PET-OMat-S (machine-learned potential) gives orthorhombic Ga$_{2}$N$_{4}$SnZn [Pmm2, no. 25] a B$_{0}$ of 141 GPa.
HSE06 predicts that tetragonal CaIn$_{2}$Mg$_{6}$ [P4/mmm, no. 123] has a B$_{0}$ of 37 GPa.
HSE06 gives cubic Au$_{4}$GaHg$_{3}$Mg$_{4}$ [P-43m, no. 215] a B$_{0}$ of 64 GPa.
PBEsol predicts that cubic Ga$_{4}$ScZr [F-43m, no. 216] has a B$_{0}$ of 109 GPa.
EAM (force field) predicts that cubic MgPdPt$_{6}$ [Fm-3m, no. 225] has a B$_{0}$ of 255 GPa.
PBEsol predicts that Ca3Mg3Ge2O2 [Fmm2] has a B$_{0}$ of 66 GPa.
PBEsol predicts that orthorhombic Be$_{3}$CdS$_{3}$Se [Pmm2, no. 25] has a B$_{0}$ of 82 GPa.
PET-OMAD-S (machine-learned potential) predicts that B2 RuHf [Pm-3m] has a B$_{0}$ of 196 GPa.
PBEsol predicts that CdZnO2 [I41/amd] has a B$_{0}$ of 160 GPa.
rev-vdW-DF2 gives trigonal ClGaHg [P3m1, no. 156] a B$_{0}$ of 15 GPa.
PET-MAD-S 1.6+D3(BJ) (machine-learned potential) gives monoclinic ordered Cs$_{0.5}$Rb$_{0.25}$K$_{0.25}$F [P2/m, no. 10] a B$_{0}$ of 30 GPa.
r2SCAN predicts that Nb3Pd [Pm-3n] has a B$_{0}$ of 197 GPa.
SevenNet-0 (machine-learned potential) predicts that trigonal CdMg$_{5}$S$_{4}$Te$_{2}$ [P3m1, no. 156] has a B$_{0}$ of 44 GPa.
AFQMC gives zinc-blende beryllium telluride a B$_{0}$ of 60 GPa. In the lab, it shows a bulk modulus of 66.8 GPa.
PET-OMat-S (machine-learned potential) predicts that trigonal HfN$_{3}$TiZr [P3m1, no. 156] has a B$_{0}$ of 243 GPa.
PBEsol gives tetragonal Br$_{4}$InK$_{3}$ [I4/mmm, no. 139] a B$_{0}$ of 17 GPa.
CHGNet 0.3.0 (machine-learned potential) gives cubic BaFeO$_{6}$SrTa [F-43m, no. 216] (remark: not the ground state) a B$_{0}$ of 138 GPa.
PET-OMat-S (machine-learned potential) gives tetragonal BNaO$_{4}$Ti [I-4, no. 82] a B$_{0}$ of 61 GPa.
PBEsol predicts that orthorhombic C$_{2}$N$_{2}$Nb$_{3}$Ti [Pmm2, no. 25] has a B$_{0}$ of 309 GPa.
PBEsol predicts that orthorhombic FeNi$_{6}$Sb [Cmmm, no. 65] has a B$_{0}$ of 205 GPa.
rVV10 gives monoclinic ordered MgVI$_{0.5}$Br$_{3.5}$ [Cm, no. 8] (remark: not the ground state) a B$_{0}$ of 23 GPa.
r2SCAN gives tetragonal Ga$_{2}$La$_{3}$Zn [P4/mmm, no. 123] a B$_{0}$ of 52 GPa.
rVV10 gives trigonal Pt$_{2}$S$_{2}$Se$_{4}$W [P3m1, no. 156] a B$_{0}$ of 46 GPa.
PET-OMAD-S+D3(BJ) (machine-learned potential) predicts that orthorhombic InN$_{6}$Sc$_{4}$Y [Pmmm, no. 47] has a B$_{0}$ of 200 GPa.